formula	symmetry	method	remark	result
Au8Sn	I4/mmm	PET-OMat-S (machine-learned potential)	-	polycrystalline shear modulus in the Voigt-Reuss-Hill approximation 6.19 GPa; VRH Young's modulus 18.23 GPa; elastic modulus C11 133.2 GPa; elastic modulus C12 107.8 GPa; elastic modulus C13 110.0 GPa; elastic modulus C33 124.2 GPa
In2SiGeS6	Cm	MACE-MPA-0+D3(BJ) (machine-learned potential)	-	polycrystalline shear modulus in the Voigt-Reuss-Hill approximation 16.53 GPa; VRH Young's modulus 43.00 GPa; ω_max(Γ) of the simulation cell 468.4 cm-1; excess enthalpy over a mechanical mixture of C2/m InGeS3 and C2/m InSiS3 1.707 meV/atom; νH 0.300
MgNbNi2	P4/mmm, tetragonal	HSEsol	-	polycrystalline shear modulus in the Voigt-Reuss-Hill approximation 63.68 GPa; VRH Young's modulus 166.5 GPa; elastic modulus C11 211.0 GPa; elastic modulus C12 115.0 GPa; elastic modulus C13 108.2 GPa; elastic modulus C33 213.4 GPa
CsSrCO3F	P-6m2, hexagonal	vdW-DF2	-	polycrystalline shear modulus in the Voigt-Reuss-Hill approximation 19.93 GPa; VRH Young's modulus 52.13 GPa; elastic modulus C11 77.32 GPa; elastic modulus C12 30.46 GPa; elastic modulus C13 27.35 GPa
Al7NP3As3	R3m, rhombohedral	GGA-PBEsol	-	polycrystalline shear modulus in the Voigt-Reuss-Hill approximation 24.97 GPa; VRH Young's modulus 68.21 GPa; elastic modulus C11 110.8 GPa; elastic modulus C12 87.93 GPa; elastic modulus C13 48.14 GPa
BaRaPd2O6	P3m1	GGA-PBEsol	-	polycrystalline shear modulus in the Voigt-Reuss-Hill approximation 28.50 GPa; VRH Young's modulus 75.07 GPa; elastic modulus C11 118.1 GPa; elastic modulus C12 44.28 GPa; elastic modulus C13 26.90 GPa
SrCaPBr	R3m	PET-MAD-S 1.6+D3(BJ) (machine-learned potential)	-	polycrystalline shear modulus in the Voigt-Reuss-Hill approximation 21.30 GPa; VRH Young's modulus 53.26 GPa; elastic modulus C11 69.37 GPa; elastic modulus C12 21.95 GPa; elastic modulus C13 22.36 GPa; elastic modulus C33 50.94 GPa
Cu7Ga	Fm-3m, cubic	PET-OMat-S (machine-learned potential)	-	polycrystalline shear modulus in the Voigt-Reuss-Hill approximation 45.06 GPa; VRH Young's modulus 121.5 GPa; elastic modulus C11 164.8 GPa; elastic modulus C12 118.0 GPa; elastic modulus C44 69.72 GPa; νH 0.348
Rh4Fe	I4/m, tetragonal	MACE-MPA-0 (machine-learned potential)	not the ground state	polycrystalline shear modulus in the Voigt-Reuss-Hill approximation 130.2 GPa; VRH Young's modulus 332.6 GPa; elastic modulus C11 393.0 GPa; elastic modulus C12 155.9 GPa; elastic modulus C13 193.2 GPa; elastic modulus C33 365.6 GPa
Zr2Rh3Si	R-3m, rhombohedral	PET-OMat-S (machine-learned potential)	-	polycrystalline shear modulus in the Voigt-Reuss-Hill approximation 76.74 GPa; VRH Young's modulus 201.2 GPa; elastic modulus C11 314.1 GPa; elastic modulus C12 95.02 GPa; elastic modulus C13 111.9 GPa; elastic modulus C33 335.2 GPa
Zr4SiC2P	P-6m2, hexagonal	PET-OMAD-S (machine-learned potential)	-	polycrystalline shear modulus in the Voigt-Reuss-Hill approximation 98.46 GPa; VRH Young's modulus 244.6 GPa; elastic modulus C11 253.1 GPa; elastic modulus C12 99.03 GPa; elastic modulus C13 107.8 GPa; elastic modulus C33 290.6 GPa
Pd5IrAg2	P2/m, monoclinic	PET-OMat-S (machine-learned potential)	-	polycrystalline shear modulus in the Voigt-Reuss-Hill approximation 57.56 GPa; VRH Young's modulus 153.8 GPa; νH 0.336; aggregate compressional wave velocity VP 4.328 km s⁻¹; S-wave velocity of the polycrystalline material 2.149 km s⁻¹; elastic-constant Debye temperature TD 287.0 K